formula	space group	functional	calculated direct band gap [eV]
AuAlSe2	Pmn21	PBE+D3(BJ)	0.396